With DFT (r2SCAN), we obtain for orthorhombic Ca2Pd2Sn (space group #43) an elastic modulus c44 of 19.2 GPa, an elastic modulus c55 of 32.3 GPa and an elastic modulus c66 of 30.1 GPa.
With DFT (r2SCAN), we obtain for orthorhombic strontium sulfate (SrSO4) (space group #63) an elastic modulus c11 of 120 GPa, an elastic modulus c12 of 27.5 GPa, an elastic modulus c13 of 9.5 GPa, an elastic modulus c22 of 140 GPa, an elastic modulus c23 of 24.0 GPa and an elastic modulus c33 of 139 GPa.
With DFT (r2SCAN), we obtain for monoclinic Ag4S2F3 (space group #15) an elastic modulus c46 of -4.0 GPa.
With DFT (r2SCAN), we obtain for tetragonal YIr2Ge2 (space group #139) an elastic modulus c11 of 278 GPa, an elastic modulus c12 of 126 GPa, an elastic modulus c13 of 105 GPa, an elastic modulus c33 of 270 GPa, an elastic modulus c44 of 79.3 GPa and an elastic modulus c66 of 116 GPa.
With r2SCAN+rVV10, we obtain for Sr2CaBiN (space group P4/mmm) an elastic modulus c11 of 113 GPa, an elastic modulus c12 of 15.9 GPa, an elastic modulus c13 of 25.9 GPa, an elastic modulus c33 of 113 GPa, an elastic modulus c44 of 48.5 GPa and an elastic modulus c66 of 36.3 GPa.
With DFT (r2SCAN), we obtain for cubic Ce3Ni6Si2 (space group #229) an elastic modulus c11 of 159 GPa, an elastic modulus c12 of 80.7 GPa and an elastic modulus c44 of 61.0 GPa.
Calculations on triclinic Mn2GaCrO6 (space group #1) with r2SCAN+U yield an elastic modulus c44 of 63.8 GPa, an elastic modulus c55 of 108 GPa, an elastic modulus c66 of 50.1 GPa, an elastic modulus c14 of 26.7 GPa, an elastic modulus c15 of 5.9 GPa and an elastic modulus c16 of 7.8 GPa.
Calculations on orthorhombic Nb6Mo5Ru (space group #71) with DFT (r2SCAN) yield an elastic modulus c11 of 347 GPa, an elastic modulus c12 of 138 GPa, an elastic modulus c13 of 204 GPa, an elastic modulus c22 of 413 GPa, an elastic modulus c23 of 136 GPa and an elastic modulus c33 of 350 GPa.
With DFT (r2SCAN), we obtain for Na2LiAlP2 (space group Cmce) an elastic modulus c11 of 86.1 GPa, an elastic modulus c12 of 22.3 GPa, an elastic modulus c13 of 27.6 GPa, an elastic modulus c22 of 79.7 GPa, an elastic modulus c23 of 23.0 GPa and an elastic modulus c33 of 81.6 GPa.
Calculations on orthorhombic TaAlGe (space group #43) with DFT (r2SCAN) yield an elastic modulus c11 of 318 GPa, an elastic modulus c12 of 105 GPa, an elastic modulus c13 of 46.7 GPa, an elastic modulus c22 of 418 GPa, an elastic modulus c23 of 39.7 GPa and an elastic modulus c33 of 329 GPa.
Calculations on orthorhombic Sr2CrO4Cl (space group #57) with r2SCAN+U yield an elastic modulus c11 of 110 GPa, an elastic modulus c12 of 29.8 GPa, an elastic modulus c13 of 13.5 GPa, an elastic modulus c22 of 116 GPa, an elastic modulus c23 of 34.0 GPa and an elastic modulus c33 of 109 GPa.
Calculations on tetragonal YGaGe2 (space group #123) with DFT (r2SCAN) yield an elastic modulus c11 of 117 GPa, an elastic modulus c12 of 54.0 GPa, an elastic modulus c13 of 63.9 GPa, an elastic modulus c33 of 107 GPa, an elastic modulus c44 of 41.7 GPa and an elastic modulus c66 of 42.5 GPa.
Calculations on monoclinic SrAgAu (space group #12) with DFT (r2SCAN) yield an elastic modulus c46 of 2.6 GPa.
Calculations on MnGa2Te3S (space group P1) with r2SCAN+rVV10 yield an elastic modulus c11 of 51.6 GPa, an elastic modulus c12 of 24.7 GPa, an elastic modulus c13 of 30.3 GPa, an elastic modulus c22 of 51.5 GPa, an elastic modulus c23 of 29.9 GPa and an elastic modulus c33 of 52.7 GPa.
With DFT (r2SCAN), we obtain for tetragonal CaNi2AsP (space group #107) an elastic modulus c11 of 216 GPa, an elastic modulus c12 of 38.5 GPa, an elastic modulus c13 of 66.9 GPa, an elastic modulus c33 of 163 GPa, an elastic modulus c44 of 72.6 GPa and an elastic modulus c66 of 40.5 GPa.
With DFT (r2SCAN), we obtain for Ti3Ag2In3 (space group Immm) an elastic modulus c44 of 71.2 GPa, an elastic modulus c55 of 69.7 GPa and an elastic modulus c66 of 57.7 GPa.
Calculations on C16H17ClO2Sn (space group Cc) with r2SCAN+rVV10 yield an elastic modulus c11 of 13.3 GPa, an elastic modulus c12 of 9.5 GPa, an elastic modulus c13 of 8.3 GPa, an elastic modulus c22 of 17.6 GPa, an elastic modulus c23 of 8.9 GPa and an elastic modulus c33 of 21.9 GPa.
With DFT (r2SCAN), we obtain for K4SnO4 (space group P-1) an elastic modulus c24 of 3.1 GPa, an elastic modulus c25 of 4.4 GPa, an elastic modulus c26 of 1.2 GPa, an elastic modulus c34 of -5.9 GPa, an elastic modulus c35 of 1.5 GPa and an elastic modulus c36 of 1.6 GPa.
With r2SCAN+rVV10, we obtain for triclinic C7H7ClO4 (space group #2) an elastic modulus c44 of 9.3 GPa, an elastic modulus c55 of 8.5 GPa, an elastic modulus c66 of 8.0 GPa, an elastic modulus c14 of 2.5 GPa, an elastic modulus c15 of 1.3 GPa and an elastic modulus c16 of 0.9 GPa.
Calculations on Hf3As2 (space group Pnma) with DFT (r2SCAN) yield an elastic modulus c11 of 233 GPa, an elastic modulus c12 of 105 GPa, an elastic modulus c13 of 85.5 GPa, an elastic modulus c22 of 203 GPa, an elastic modulus c23 of 120 GPa and an elastic modulus c33 of 230 GPa.
With DFT (r2SCAN), we obtain for tetragonal TbMn4Al8 (space group #139) an elastic modulus c11 of 239 GPa, an elastic modulus c12 of 28.9 GPa, an elastic modulus c13 of 33.2 GPa, an elastic modulus c33 of 200 GPa, an elastic modulus c44 of 76.2 GPa and an elastic modulus c66 of 71.8 GPa.
Calculations on monoclinic Ca3Zn2Al4 (space group #12) with DFT (r2SCAN) yield an elastic modulus c44 of 48.4 GPa, an elastic modulus c55 of 36.1 GPa, an elastic modulus c66 of 48.0 GPa, an elastic modulus c15 of -13.4 GPa, an elastic modulus c25 of 0.3 GPa and an elastic modulus c35 of -13.5 GPa.
Calculations on tetragonal Zr2WPd (space group #123) with DFT (r2SCAN) yield an elastic modulus c11 of 240 GPa, an elastic modulus c12 of 131 GPa, an elastic modulus c13 of 114 GPa, an elastic modulus c33 of 216 GPa, an elastic modulus c44 of 51.6 GPa and an elastic modulus c66 of 49.4 GPa.
Calculations on Sr4Zn3In (space group Pmm2) with DFT (r2SCAN) yield an elastic modulus c11 of 55.7 GPa, an elastic modulus c12 of 22.6 GPa, an elastic modulus c13 of 18.3 GPa, an elastic modulus c22 of 29.3 GPa, an elastic modulus c23 of 23.0 GPa and an elastic modulus c33 of 33.9 GPa.
Calculations on monoclinic Cu3Au4Zn2 (space group #12) with DFT (r2SCAN) yield an elastic modulus c11 of 190 GPa, an elastic modulus c12 of 136 GPa, an elastic modulus c13 of 114 GPa, an elastic modulus c22 of 185 GPa, an elastic modulus c23 of 135 GPa and an elastic modulus c33 of 197 GPa.
Calculations on trigonal HfTi2Zn3 (space group #164) with DFT (r2SCAN) yield an elastic modulus c11 of 230 GPa, an elastic modulus c12 of 82.9 GPa, an elastic modulus c13 of 59.9 GPa, an elastic modulus c33 of 254 GPa, an elastic modulus c44 of 47.5 GPa and an elastic modulus c14 of 36.0 GPa.
Calculations on tetragonal Ti3PtGa2 (space group #123) with DFT (r2SCAN) yield an elastic modulus c11 of 285 GPa, an elastic modulus c12 of 55.0 GPa, an elastic modulus c13 of 104 GPa, an elastic modulus c33 of 218 GPa, an elastic modulus c44 of 113 GPa and an elastic modulus c66 of 56.7 GPa.
Calculations on Cu2FeGa (space group P4/mmm) with DFT (r2SCAN) yield an elastic modulus c11 of 195 GPa, an elastic modulus c12 of 114 GPa, an elastic modulus c13 of 118 GPa, an elastic modulus c33 of 220 GPa, an elastic modulus c44 of 87.2 GPa and an elastic modulus c66 of 81.2 GPa.
With DFT (r2SCAN), we obtain for La2Ni2GeAs (space group P-6m2) an elastic modulus c11 of 157 GPa, an elastic modulus c12 of 91.7 GPa, an elastic modulus c13 of 62.9 GPa, an elastic modulus c33 of 140 GPa and an elastic modulus c44 of 44.0 GPa.
With DFT (r2SCAN), we obtain for triclinic CaBi6O4(PO4)4 (space group #2) an elastic modulus c45 of 9.2 GPa, an elastic modulus c46 of 3.1 GPa and an elastic modulus c56 of 6.8 GPa.
With r2SCAN+rVV10, we obtain for H2SeO3 (space group P212121) an elastic modulus c44 of 14.5 GPa, an elastic modulus c55 of 10.5 GPa and an elastic modulus c66 of 12.5 GPa.
Calculations on rhombohedral BaMgAgAu (space group #160) with DFT (r2SCAN) yield an elastic modulus c11 of 78.0 GPa, an elastic modulus c12 of 35.9 GPa, an elastic modulus c13 of 24.0 GPa, an elastic modulus c33 of 56.2 GPa, an elastic modulus c44 of 14.9 GPa and an elastic modulus c14 of -0.8 GPa.